Simulation summary

LaAg<sub>3</sub>Al<sub>2</sub> (space group P6/mmm) by r²SCAN => ratio of absorption cross-section to particle volume for a small sphere suspended in water at wavelengths of 400 to 700 nm 22 μm²/μm³, ratio of absorption cross-section to particle volume for a small sphere suspended in water at wavelengths of 700 to 1350 nm 6.3 μm²/μm³
C<sub>10</sub>H<sub>11</sub>NO<sub>4</sub> (space group P-1) by HSE06 => theoretical minimum vertical gap between the valence and conduction bands 3.88 eV, theoretical E<sub>g</sub>^SOC 3.69 eV
Hf<sub>3</sub>Ta<sub>3</sub>FeGa<sub>2</sub> (space group P-62m) by r²SCAN => N(E<sub>F</sub>) with SOC 0.65 per eV per atom
MgPtGe (space group Pnma) by r²SCAN => mean Bader charge on magnesium atoms 1.63 e, mean Bader charge on platinum atoms -1.77 e, mean Bader charge on germanium atoms 0.14 e
CsLiUBr<sub>6</sub> (space group P-31c) by HSE06 => theoretical minimum vertical gap between the valence and conduction bands 3.13 eV
La<sub>2</sub>Pd<sub>2</sub>Ga (space group Immm) by r²SCAN => lanthanum 5d occupation number per atom 2.1, band center ε_5d − E<sub>F</sub> of occupied La states -2.18 eV, lanthanum 4f occupation number per atom 0.2, band center ε_4f − E<sub>F</sub> of occupied La states -1.91 eV, palladium 4d occupation number per atom 9.2, band center ε_4d − E<sub>F</sub> of occupied Pd states -3.39 eV
K<sub>3</sub>Ce<sub>3</sub>PuO<sub>8</sub> (space group R-3m) by r2SCAN+U => ΔE<sub>hull</sub> 40 meV/atom, ρ<sub>calc</sub> 5.30 g/cm³
Sr<sub>2</sub>Pt<sub>2</sub>GaAl (space group Ibam) by r²SCAN => mean Bader atomic volume of strontium 20.8 Å^3, mean Bader atomic volume of platinum 37.4 Å^3, mean Bader atomic volume of gallium 15.6 Å^3, mean Bader atomic volume of aluminum 8.0 Å^3
Cu4Au5Ga2 (space group C2/m) by r²SCAN => Au–Ga nearest-neighbor distance 2.62 angstrom, Cu–Au nearest-neighbor distance 2.63 angstrom, Cu–Ga nearest-neighbor distance 2.65 angstrom
La2In5Ga (space group Amm2) by r²SCAN => lanthanum 5d density of states at the Fermi energy per eV per lanthanum atom 0.47, lanthanum 4f density of states at the Fermi energy per eV per lanthanum atom 0.094, indium 5s density of states at the Fermi energy per eV per indium atom 0.031, indium 5p density of states at the Fermi energy per eV per indium atom 0.22, gallium 4s density of states at the Fermi energy per eV per gallium atom 0.032, gallium 4p density of states at the Fermi energy per eV per gallium atom 0.22
SrIn<sub>2</sub>TiF<sub>8</sub> (space group P2/m) by r2SCAN + spin-orbit coupling => valence-band spin splitting 0.00 meV, valence-band spin-splitting coefficient α 0.00 eV Å, energy separation of the spin-split conduction bands 0.00 meV, CB spin-splitting coefficient α 0.00 eV Å
Ba3AuZn (space group P21/m) by r²SCAN => 11 component of the elastic stiffness tensor in Voigt notation 25.8 GPa, 12 component of the elastic stiffness tensor in Voigt notation 8.8 GPa, 13 component of the elastic stiffness tensor in Voigt notation 12.3 GPa, 22 component of the elastic stiffness tensor in Voigt notation 33.4 GPa, 23 component of the elastic stiffness tensor in Voigt notation 10.2 GPa, 33 component of the elastic stiffness tensor in Voigt notation 18.2 GPa
UO<sub>2</sub>(H<sub>2</sub>PO<sub>2</sub>)<sub>2</sub>·H<sub>2</sub>O (space group P2<sub>1</sub>/c) by r2SCAN+rVV10 => H–O nearest-neighbor distance 0.97 angstrom, H–P nearest-neighbor distance 1.40 angstrom, P–O nearest-neighbor distance 1.52 angstrom, U–O nearest-neighbor distance 1.78 angstrom
Fe<sub>6</sub>ZnGe<sub>6</sub> (space group P6/mmm) by r²SCAN => Fe–Ge nearest-neighbor distance 2.49 angstrom, Zn–Ge nearest-neighbor distance 2.64 angstrom
LaOF (space group F-43m) by r2SCAN shifted to the HSE06 gap => n<sub>∞</sub> 1.82, ε<sub>∞</sub> 3.32, refractive index n (λ = 589 nm) 1.84, Abbe no. 50, direct absorption edge (α = 1 μm⁻¹) 6.73 eV, theoretical optical absorption onset relative to E<sub>g</sub> 0.01 eV
BaMoFeP2 (space group I-4m2) by r²SCAN => ratio of absorption cross-section to particle volume for a small sphere suspended in water at wavelengths of 400 to 700 nm 15 μm²/μm³, ratio of absorption cross-section to particle volume for a small sphere suspended in water at wavelengths of 700 to 1350 nm 6.9 μm²/μm³
Cs<sub>2</sub>TlInCl<sub>6</sub> (space group Fm-3m) by r2SCAN+rVV10 => mean Bader charge on cesium atoms 0.90 e, mean Bader charge on thallium atoms 0.76 e, mean Bader charge on indium atoms 1.73 e, mean Bader charge on chlorine atoms -0.71 e
Sr<sub>3</sub>CrTa<sub>2</sub>O<sub>9</sub> (space group P-3m1) by r2SCAN+U => EFG tensor eigenvalue V<sub>zz</sub> for Cr 0.05 ×10²¹ V/m², quadrupole asymmetry parameter for chromium 0.00, magnitude of the Cr quadrupole coupling constant 0.198 MHz, highest-frequency Cr NQR line 0.099 MHz
La<sub>5</sub>PdAg<sub>4</sub> (space group P4/mmm) by r²SCAN => D(E<sub>F</sub>) 0.89 per eV per atom
MgAg<sub>7</sub>Zn<sub>5</sub> (space group Imm2) by r²SCAN => average volume per atom 17 Å³ per atom
Sc<sub>2</sub>MgRuC (space group P4/mmm) by r²SCAN => D(E<sub>F</sub>) 0.33 per eV per atom
Sc3Fe7B2 (space group R-3m) by r²SCAN => bulk elastic modulus 146 GPa
sarrabusite (Pb<sub>5</sub>Cu(SeO<sub>3</sub>)<sub>4</sub>Cl<sub>4</sub>) by r2SCAN+U => total magnetic moment per atom 0.0 μB per atom
CsRbTiSe<sub>2</sub>S (space group C2/m) by r2SCAN+rVV10 => EFG tensor eigenvalue V<sub>zz</sub> for Cs -3.30 ×10²¹ V/m², quadrupole asymmetry parameter for cesium 0.50, magnitude of the Cs quadrupole coupling constant 0.274 MHz, highest-frequency Cs NQR line 0.057 MHz, EFG tensor eigenvalue V<sub>zz</sub> for Rb -2.64 ×10²¹ V/m², quadrupole asymmetry parameter for rubidium 0.61
MnInVF<sub>6</sub> (space group C2) by r2SCAN+U => bulk elastic modulus 34 GPa
Ba4SnGe (space group C2/c) by r²SCAN => mean Bader charge on barium atoms 1.02 e, mean Bader charge on tin atoms -2.25 e, mean Bader charge on germanium atoms -1.84 e
Ni<sub>9</sub>Zn<sub>2</sub>Ga (space group P4/mmm) by r²SCAN => unscreened intraband plasma energy 4.64 eV, lowest principal unscreened plasma frequency 4.38 eV, negative of the ratio of the real to the imaginary part of the permittivity at 633 nm 0.54, solar energy absorption of an opaque layer 31 %, luminous transmittance of a 10 nm thick film 23 %, spectral width of the hyperbolic regime 0.00 eV
HfNi<sub>15</sub>Si<sub>4</sub> (space group P4/mmm) by r²SCAN => ε<sub>1</sub> at 633 nm -10, ε<sub>2</sub> at 633 nm 32
V<sub>5</sub>MoSi<sub>2</sub> (space group P-4m2) by r²SCAN => nearest-neighbour spacing d(V–V) 2.33 angstrom, V–Mo nearest-neighbor distance 2.36 angstrom, V–Si nearest-neighbor distance 2.62 angstrom
Sc2TaRu3 (space group P4/mmm) by r²SCAN => EFG tensor eigenvalue V<sub>zz</sub> for Sc 0.01 ×10²¹ V/m², EFG tensor eigenvalue V<sub>zz</sub> for Ta 1.35 ×10²¹ V/m², quadrupole asymmetry parameter for tantalum 0.00, magnitude of the Ta quadrupole coupling constant 103 MHz, highest-frequency Ta NQR line 22.1 MHz
C15H9I2N (space group P-1) by r2SCAN+rVV10 => carbon 2p occupation number per atom 2.8, occupied C 2p band centre relative to the VBM -4.63 eV, hydrogen 1s occupation number per atom 0.7, occupied H 1s band centre relative to the VBM -5.60 eV, nitrogen 2p occupation number per atom 3.5, occupied N 2p band centre relative to the VBM -3.84 eV
CuRuO<sub>3</sub> (space group Im-3) by r2SCAN+U => mean Bader atomic volume of copper 9.8 Å^3, mean Bader atomic volume of ruthenium 10.2 Å^3, mean Bader atomic volume of oxygen 10.1 Å^3